Simulation summary

r2SCAN meta-GGA run on tetragonal SnNbSr2O6 (P4/mmm, tetragonal), pressurized to 6 GPa finished: D(E) averaged from about 0.2 eV below to about 0.2 eV above EF = 0.334 states/eV per atom
MACE-MPA-0 (machine-learned potential) run on monoclinic AlSc5N6 (P2/m, monoclinic), uniaxial strain ∥ [001]: -3%, transverse dimensions constant finished: energy difference ΔE with respect to the unstrained lattice = 14.14 meV atom⁻¹, σ (uniaxial, tension positive) = -13.92 GPa
DFT (PBE) run on Ge3S2Se (P-3m1) finished: softest optical mode frequency at q = 0 (negative if unstable) = -118.3 1/cm
DFT (PBEsol) run on orthorhombic W3NbO8 (Cmmm, orthorhombic), +3% uniaxial deformation along [001] (remark: doubtful: the cells may differ in a second way, such as a distortion that only some of them made, so their differences needn't come from the stated change) finished: volume = 11.4 Å³/atom